First-principles data

- Cl-terminated Si0.75Ge0.25(001)-(2×1), pseudomorphically strained to Si (−1.0%), reaction SiH4(g) + Cl* → H* + SiH3Cl(g) (exchange with a surface group; the two bonds swap partners) at a surface Si atom, 2.36 nm² surface cell: transition-state theory on ωB97M-V//r²SCAN+rVV10 with a CCSD(T) cluster correction (remark: not checked against measurements; one random arrangement of the alloy) log₁₀ of the rate of crossing the barrier from the gas, per free site, in s⁻¹, at p = 1 Torr and T = 400 °C -9.3, log₁₀ of the rate of crossing the barrier from the gas, per free site, in s⁻¹, at p = 1 Torr and T = 600 °C -6.4, log₁₀ of the rate of crossing the barrier from the gas, per free site, in s⁻¹, at p = 1 Torr and T = 800 °C -4.6, log₁₀ of the rate of crossing the barrier from the gas, per free site, in s⁻¹, at p = 1 Torr and T = 1000 °C -3.3
- Ge(111) surface with Cl termination, reaction SiH3(g) + Cl* → SiH3Cl(g) (abstraction by a radical) at a surface Ge atom, 1.25 nm² surface cell: transition-state theory on rev-vdW-DF2//r²SCAN+rVV10 (remark: r2SCAN+rVV10 missed its lab check on barriers) log₁₀ of the rate of crossing the barrier from the gas, per free site, in s⁻¹, at p = 1 Torr and T = 300 °C 4.9, log₁₀ of the rate of crossing the barrier from the gas, per free site, in s⁻¹, at p = 1 Torr and T = 400 °C 4.8, log₁₀ of the rate of crossing the barrier from the gas, per free site, in s⁻¹, at p = 1 Torr and T = 500 °C 4.8
- bare Si(001)(2×1) in a four-dimer periodic model, reaction SiH3CH3(g) → SiH2CH3* + H* (dissociative adsorption) at the two atoms of one dimer (bare Si and bare Si), 1.18 nm² surface cell: transition-state theory on rev-vdW-DF2//r²SCAN+rVV10 (remark: r2SCAN+rVV10 missed its lab check on barriers) log₁₀ of the rate of crossing the barrier from the gas, per free site, in s⁻¹, at p = 1 Torr and T = 400 °C 2.7, log₁₀ of the rate of crossing the barrier from the gas, per free site, in s⁻¹, at p = 1 Torr and T = 600 °C 2.6, log₁₀ of the rate of crossing the barrier from the gas, per free site, in s⁻¹, at p = 1 Torr and T = 800 °C 2.5, log₁₀ of the rate of crossing the barrier from the gas, per free site, in s⁻¹, at p = 1 Torr and T = 1000 °C 2.5, log10 of the rate coefficient in s⁻¹ for crossing the barrier out of the adsorbed state at 400 °C 9.6, log10 of the rate coefficient in s⁻¹ for crossing the barrier out of the adsorbed state at 600 °C 10.2
- clean Si(001)-2×1, with one Sb atom just under the site, reaction AsH3(g) → AsH2* + H* (dissociative adsorption) at the two atoms of one dimer (bare Si and bare Si), 2.36 nm² cell: transition-state theory on rev-vdW-DF2//r²SCAN+rVV10 (remark: r2SCAN+rVV10 missed its lab check on barriers; its electronic state is in doubt) log₁₀ of the rate of crossing the barrier from the gas, per free site, in s⁻¹, at p = 1 Torr and T = 400 °C 3.4, log₁₀ of the rate of crossing the barrier from the gas, per free site, in s⁻¹, at p = 1 Torr and T = 600 °C 3.2, log₁₀ of the rate of crossing the barrier from the gas, per free site, in s⁻¹, at p = 1 Torr and T = 800 °C 3.2, log₁₀ of the rate of crossing the barrier from the gas, per free site, in s⁻¹, at p = 1 Torr and T = 1000 °C 3.1, log10 of the rate coefficient in s⁻¹ for crossing the barrier out of the adsorbed state at 400 °C 8.3, log10 of the rate coefficient in s⁻¹ for crossing the barrier out of the adsorbed state at 600 °C 9.3
- F/α-cristobalite SiO2(101) at a coverage of 4.9 nm⁻², etch step (*O)SiF3 + HCl(g) → *OH + SiClF3(g) (HCl breaking the last Si-O back bond; once the site has reacted with 2 HF), 1.63 nm² surface cell: transition-state theory on HSE06-D3(BJ)//r²SCAN+rVV10 (remark: r2SCAN+rVV10 missed its lab check on barriers) base-10 logarithm of the reaction rate in s⁻¹ per unoccupied site, starting from the gaseous reactant at 1 Torr and 25 °C -16.7, base-10 logarithm of the reaction rate in s⁻¹ per unoccupied site, starting from the gaseous reactant at 1 Torr and 250 °C -8.8, base-10 logarithm of the reaction rate in s⁻¹ per unoccupied site, starting from the gaseous reactant at 1 Torr and 600 °C -4.5, common logarithm of the rate coefficient in s⁻¹ for crossing the barrier from the adsorbed state at 25 °C -11.1, common logarithm of the rate coefficient in s⁻¹ for crossing the barrier from the adsorbed state at 250 °C -1.6
- Si0.5Ge0.5(100), with OH on each dimer's Si and H on its Ge, on alternate sides of the row, reaction O-H* + MoO2Cl2 → O-MoO2Cl* + HCl (first ligand exchange), 1.22 nm² surface cell: transition-state theory on rev-vdW-DF2//r²SCAN+rVV10 (remark: r2SCAN+rVV10 missed its lab check on barriers; one random arrangement of the alloy) log₁₀ of the rate of crossing the barrier from the gas, per free site, in s⁻¹, at p = 1 Torr and T = 100 °C 3.2, log₁₀ of the rate of crossing the barrier from the gas, per free site, in s⁻¹, at p = 1 Torr and T = 200 °C 2.6, log₁₀ of the rate of crossing the barrier from the gas, per free site, in s⁻¹, at p = 1 Torr and T = 300 °C 2.2, log₁₀ of the rate of crossing the barrier from the gas, per free site, in s⁻¹, at p = 1 Torr and T = 400 °C 1.9, log10 of the rate coefficient in s⁻¹ for crossing the barrier out of the adsorbed state at 100 °C 6.6, log10 of the rate coefficient in s⁻¹ for crossing the barrier out of the adsorbed state at 200 °C 7.8
- β-Si3N4(0001) with 6.0 NH2 and 6.0 NH per nm², reaction N-SiH2Cl* + NH2 → N-SiHCl* + NH3 (hydrogen abstraction by a radical; following N-H* + SiH2Cl2 → N-SiH2Cl* + HCl; the grafted Si is bonded to one NH of the surface), 1.50 nm² cell: transition-state theory on r²SCAN+rVV10 (remark: not checked against measurements) base-10 logarithm of the forward reaction rate (s⁻¹ per vacant site) for the gaseous reactant at 1 Torr and 100 °C 4.7, base-10 logarithm of the forward reaction rate (s⁻¹ per vacant site) for the gaseous reactant at 1 Torr and 200 °C 4.4, base-10 logarithm of the forward reaction rate (s⁻¹ per vacant site) for the gaseous reactant at 1 Torr and 300 °C 4.2, base-10 logarithm of the forward reaction rate (s⁻¹ per vacant site) for the gaseous reactant at 1 Torr and 400 °C 4.2, common logarithm of the rate coefficient in s⁻¹ for reaction from the adsorbed state at T = 100 °C 11.1, common logarithm of the rate coefficient in s⁻¹ for reaction from the adsorbed state at T = 200 °C 11.3
- Cl-covered Si(001)-(2×1) whose reaction site has one C atom directly underneath, reaction SiCl2(g) + Cl* → SiCl3* (insertion in a surface bond) at a surface Si atom, 2.36 nm² surface cell: transition-state theory on RPBE//r²SCAN+rVV10 (remark: not checked against measurements) log₁₀ of the rate of crossing the barrier from the gas, per free site, in s⁻¹, at p = 1 Torr and T = 400 °C -7.3, log₁₀ of the rate of crossing the barrier from the gas, per free site, in s⁻¹, at p = 1 Torr and T = 600 °C -5.3, log₁₀ of the rate of crossing the barrier from the gas, per free site, in s⁻¹, at p = 1 Torr and T = 800 °C -4.1, log₁₀ of the rate of crossing the barrier from the gas, per free site, in s⁻¹, at p = 1 Torr and T = 1000 °C -3.2
- fluorinated m-HfO2(-111) with 18.3 F/nm², ligand transfer F* + BCl3 → Cl* + BFCl2, which hands Cl to a top Hf atom (originally bonded to 5 F and 3 O; already with 2 Cl in place of as many F; already 2.8 Å from its original site), 1.31 nm² surface cell: transition-state theory on rev-vdW-DF2//r²SCAN+rVV10 (remark: r2SCAN+rVV10 missed its lab check on barriers; a higher saddle may lie on the way; other bonds change too; the products lie above the transition state; the saddle covers only a later part of the step; the starting surface has a lower form; the surface is metastable, as it has a lower form) log10 of the rate per vacant site in s⁻¹ for barrier crossing from the gas phase, 1 Torr and 150 °C 3.9, log10 of the rate per vacant site in s⁻¹ for barrier crossing from the gas phase, 1 Torr and 250 °C 3.4, log10 of the rate per vacant site in s⁻¹ for barrier crossing from the gas phase, 1 Torr and 350 °C 3.0, log10 of the unimolecular rate constant in s⁻¹ at 150 °C, adsorbed state to transition state 11.4, log10 of the unimolecular rate constant in s⁻¹ at 250 °C, adsorbed state to transition state 11.7, log10 of the unimolecular rate constant in s⁻¹ at 350 °C, adsorbed state to transition state 11.9
- bare α-MoO3(010), ligand transfer O* + MoF6 → O-MoF5* + F*, which hands F to a top Mo atom (originally bonded to 6 O), 1.29 nm² cell: transition-state theory on ωB97M-V//r²SCAN+rVV10 (remark: not checked against measurements; a higher saddle may lie on the way; a lower path may exist; the slab may be too thin) log10 of the rate per vacant site in s⁻¹ for barrier crossing from the gas phase, 1 Torr and 150 °C -10.1, log10 of the rate per vacant site in s⁻¹ for barrier crossing from the gas phase, 1 Torr and 250 °C -8.1, log10 of the rate per vacant site in s⁻¹ for barrier crossing from the gas phase, 1 Torr and 350 °C -6.6, log10 of the unimolecular rate constant in s⁻¹ at 150 °C, adsorbed state to transition state -3.0, log10 of the unimolecular rate constant in s⁻¹ at 250 °C, adsorbed state to transition state -0.2, log10 of the unimolecular rate constant in s⁻¹ at 350 °C, adsorbed state to transition state 1.6
- GaF3(01-12) at its fivefold site, ligand transfer F* + SiCl2(CH3)2 → Cl* + SiFCl(CH3)2, which hands Cl to a top Ga atom (originally bonded to 5 F), 2.01 nm² cell: transition-state theory on rev-vdW-DF2//r²SCAN+rVV10 (remark: r2SCAN+rVV10 missed its lab check on barriers) log10 of the rate per vacant site in s⁻¹ for barrier crossing from the gas phase, 1 Torr and 150 °C 4.0, log10 of the rate per vacant site in s⁻¹ for barrier crossing from the gas phase, 1 Torr and 250 °C 3.3, log10 of the rate per vacant site in s⁻¹ for barrier crossing from the gas phase, 1 Torr and 350 °C 2.8, log10 of the unimolecular rate constant in s⁻¹ at 150 °C, adsorbed state to transition state 6.6, log10 of the unimolecular rate constant in s⁻¹ at 250 °C, adsorbed state to transition state 7.7, log10 of the unimolecular rate constant in s⁻¹ at 350 °C, adsorbed state to transition state 8.5
- clean (0001) surface of the α polymorph of Al2O3, reaction H2 → H* + H* (dissociative adsorption), 1.37 nm² surface cell: transition-state theory on rev-vdW-DF2//r²SCAN+rVV10 (remark: r2SCAN+rVV10 missed its lab check on barriers) log₁₀ of the rate of crossing the barrier from the gas, per free site, in s⁻¹, at p = 1 Torr and T = 100 °C -4.3, log₁₀ of the rate of crossing the barrier from the gas, per free site, in s⁻¹, at p = 1 Torr and T = 200 °C -2.6, log₁₀ of the rate of crossing the barrier from the gas, per free site, in s⁻¹, at p = 1 Torr and T = 300 °C -1.6, log₁₀ of the rate of crossing the barrier from the gas, per free site, in s⁻¹, at p = 1 Torr and T = 400 °C -0.8
- otherwise clean GaAs(001)-c(4×4)α, reaction PH3(g) + CH3* → PH2* + CH4(g) (exchange with a surface group; the molecule's H atom bonds to the surface group's C atom, and the rest of the molecule stays on the surface) at a surface Ga atom, a neighbouring As bears H, the dimer is the middle one of its block, 1.28 nm² cell: transition-state theory on HSE06-D3(BJ)//r²SCAN+rVV10 (remark: not checked against measurements) log₁₀ of the rate of crossing the barrier from the gas, per free site, in s⁻¹, at p = 1 Torr and T = 400 °C -3.6, log₁₀ of the rate of crossing the barrier from the gas, per free site, in s⁻¹, at p = 1 Torr and T = 550 °C -2.5, log₁₀ of the rate of crossing the barrier from the gas, per free site, in s⁻¹, at p = 1 Torr and T = 700 °C -1.7, log10 of the rate coefficient in s⁻¹ for crossing the barrier out of the adsorbed state at 400 °C 1.1, log10 of the rate coefficient in s⁻¹ for crossing the barrier out of the adsorbed state at 550 °C 3.1, log10 of the rate coefficient in s⁻¹ for crossing the barrier out of the adsorbed state at 700 °C 4.5